Simulation summary

Formula & Case & Theory & Remark & Result \\
\hline
gaseous Sc(SiH3)Cl2 & name: dichloro(silyl)scandium & ωB97M-V//ωB97X-D3(BJ) & not checked against measurements & vertical ionization potential 9.34 eV; vertical first electron affinity 1.65 eV; electron affinity (adiabatic) 1.99 eV; anion vertical electron detachment energy (VEDE) 2.24 eV \\
gaseous InHI & name: hydridoiodoindium & ωB97M-V//ωB97X-D3(BJ) & not checked against measurements & vertical ionization potential 7.94 eV; ionization energy (adiabatic) 7.04 eV; electron affinity (adiabatic) 2.33 eV \\
gaseous MoCp2(OMe) & name: bis(cyclopentadienyl)(methoxo)molybdenum & r2SCAN-D4//ωB97X-D3(BJ) & not checked against measurements & vertical ionization potential 5.99 eV; ionization energy (adiabatic) 5.49 eV; vertical first electron affinity 0.42 eV; electron affinity (adiabatic) 0.78 eV; anion vertical electron detachment energy (VEDE) 0.98 eV \\
gaseous RuH(PF3)3 & name: hydridotris(trifluorophosphine)ruthenium & B2GP-PLYP-D3(BJ)//ωB97X-D3(BJ) & not checked against measurements & vertical ionization potential 8.31 eV; ionization energy (adiabatic) 7.27 eV; vertical first electron affinity 2.41 eV; electron affinity (adiabatic) 3.20 eV; anion vertical electron detachment energy (VEDE) 4.10 eV \\
gaseous RhO3 & name: rhodium trioxide & r2SCAN-D4//ωB97X-D3(BJ) & not checked against measurements & vertical ionization potential 11.23 eV \\
gaseous SbCl2(NMe2) & name: dichloro(dimethylamido)antimony & PBE0-D3(BJ)//ωB97X-D3(BJ) & not checked against measurements & vertical ionization potential 8.65 eV; ionization energy (adiabatic) 7.99 eV; electron affinity (adiabatic) 1.47 eV; anion vertical electron detachment energy (VEDE) 2.90 eV \\
gaseous IrClBr2 & name: dibromochloroiridium & r2SCAN-D4//ωB97X-D3(BJ) & not checked against measurements & vertical ionization potential 9.02 eV; vertical first electron affinity 2.91 eV \\
gaseous HNCO & name: isocyanic acid & PBE0-D3(BJ)//ωB97X-D3(BJ) & - & vertical ionization potential 11.65 eV; ionization energy (adiabatic) 11.49 eV \\